{"formula": "I41/a SrMoO4(001) on Pna21 ZnGeN2(010)", "xc": "r²SCAN+rVV10", "separation work [J/m2]": 1.61, "shortest interfacial contact distance [Å]": 1.81, "dipole potential step across the interface [eV]": -0.424}